r2SCAN gives Li2HfO3 (C2/c) a shear modulus of 69 GPa and a Young's modulus of 173 GPa.

r²SCAN+U+rVV10 predicts that MgCoO2 (P4/mmm, no. 123) has a shear modulus of 109 GPa and a Young's modulus of 273 GPa.

r2SCAN predicts that Dy2Cu2Sn (P4/mbm, no. 127) has a shear modulus of 38 GPa and a Young's modulus of 100 GPa.

r²SCAN+rVV10 predicts that kotulskite (PdTe) (P63/mmc) has a shear modulus of 21 GPa and a Young's modulus of 60 GPa.

r2SCAN predicts that Y4ZrN5 (I4/m, no. 87) has a shear modulus of 139 GPa and a Young's modulus of 334 GPa.

r2SCAN gives PdPt15Se16 (Fmmm, no. 69) a shear modulus of 25 GPa and a Young's modulus of 69 GPa.

r2SCAN gives Ba2ZnGe2OS6 (P-421m) a shear modulus of 21 GPa and a Young's modulus of 56 GPa.

r2SCAN gives Cs2PdAs2 (Cmcm, no. 63) a shear modulus of 9 GPa and a Young's modulus of 24 GPa.

r2SCAN predicts that Ca2GaSi (Amm2, no. 38) has a shear modulus of 39 GPa and a Young's modulus of 93 GPa.

r2SCAN gives ZrIn3 (I4/mmm) a shear modulus of 50 GPa and a Young's modulus of 126 GPa.

r²SCAN+rVV10 gives Ba5Sr4Ca4 (I4/m, no. 87) a shear modulus of 7 GPa and a Young's modulus of 17 GPa.

r²SCAN+rVV10 predicts that TaOsB (Pmma, no. 51) has a shear modulus of 143 GPa and a Young's modulus of 375 GPa.